First-principles data

Task: estimate the DFT (PBEsol) result for InGaAu₂S₆ (P1).
Answer: ΔE_mix vs. Cc InAuS₃ and Cc GaAuS₃ -1.610 meV/atom